| Crystal | Space group | Theory | Density of states within about 0.4 eV of the Fermi energy [states/eV per atom] | Modulus of rigidity (Hill average) [GPa] | Hill Young's modulus E_H [GPa] | Elastic modulus C11 [GPa] | Elastic modulus C12 [GPa] | Elastic modulus C13 [GPa] |
|---|---|---|---|---|---|---|---|---|
| Ta2Mo2S7Se | P3m1 | rVV10 | 0.526 | 33.31 | 81.85 | 161.0 | 24.06 | 20.60 |